First-principles data

| compound | symmetry | case | theory | remark | result |
|---|---|---|---|---|---|
| monoclinic hafnium dioxide | - | cadmium-for-hafnium substitution, M_tot = 0 μ_B at q = 0, M_tot = 1 μ_B at q = -1 | r²SCAN | one charge is never the lowest (negative U); one vibration describes it poorly; such barriers missed their lab check, and real ones can be far lower | classical e⁻ capture barrier (CCD curve crossing, q_initial = 0) 0.00 eV |
| α-aluminium oxide | R-3c | ruthenium-for-aluminum substitution, total magnetic moment 2 μB for q = -3 and 1 μB for q = -4, metastable configuration at q = -3 | HISS | one charge is never the lowest (negative U); a lower electronic state was found; an unsure charge correction; one vibration describes it poorly; such barriers missed their lab check, and real ones can be far lower | classical e⁻ capture barrier (CCD curve crossing, q_initial = -3) 1.56 eV; Marcus-theory energy barrier to electron capture, initial charge -3 0.44 eV |
| quartz (silicon dioxide) | P3221 | tin-for-silicon substitution adjacent to an oxygen-site vacancy, M_tot = 0 μ_B at q = +2, M_tot = 1 μ_B at q = +1 | HISS | it has rearranged away from the named sites; one charge is never the lowest (negative U); an unsure charge correction; the carrier changes its orbital on the way; one vibration describes it poorly; such barriers missed their lab check, and real ones can be far lower | classical activation energy for hole capture at charge +1, from the CC diagram 0.10 eV; activation barrier for capture of a hole at charge +1, Marcus model 0.00 eV |
| monoclinic zirconium oxide | - | tungsten-for-zirconium substitution, M_tot = 0 μ_B at q = +2, M_tot = 1 μ_B at q = +1 | r²SCAN | from an extrapolated curve; such barriers missed their lab check, and real ones can be far lower | classical e⁻ capture barrier (CCD curve crossing, q_initial = +2) 0.31 eV |
| wurtzite aluminium nitride | - | beryllium-for-aluminum substitution adjacent to an aluminum-site vacancy, M_tot = 1 μ_B at q = -1, M_tot = 0 μ_B at q = -2 | HSE | the spin is unsure; may be a broken-symmetry spin state; the pair isn't bound at some charges; from an extrapolated curve; such barriers missed their lab check, and real ones can be far lower | classical activation energy for hole capture at charge -2, from the CC diagram 1.97 eV |
| diamond cubic Si | Fd-3m | S on Si's site next to interstitial H, net spin 0 μB at charge +1 and 1 μB at charge 0 | r²SCAN | depends on the cell's size; from an extrapolated curve; such barriers missed their lab check, and real ones can be far lower | classical e⁻ capture barrier (CCD curve crossing, q_initial = +1) 0.00 eV |
| α-gallium(III) nitride | - | gallium on the nitrogen site, M_tot = 1 μ_B at q = -1, M_tot = 0 μ_B at q = -2 | r²SCAN | the carrier changes its orbital on the way; one charge would lose its carrier to a band; such barriers missed their lab check, and real ones can be far lower | classical e⁻ capture barrier (CCD curve crossing, q_initial = -1) 0.28 eV; Marcus-theory energy barrier to electron capture, initial charge -1 0.28 eV; activation barrier for capture of a hole at charge -2, Marcus model 2.36 eV |
| zinc-blende SiGe | - | rhodium-for-silicon substitution, ordered alloy, total magnetic moment 0 μB for q = +1 and 1 μB for q = 0 | r²SCAN | the same atoms are lower as another defect; the carrier changes its orbital on the way; from an extrapolated curve; such barriers missed their lab check, and real ones can be far lower | classical e⁻ capture barrier (CCD curve crossing, q_initial = +1) 0.23 eV; classical activation energy for hole capture at charge 0, from the CC diagram 0.13 eV |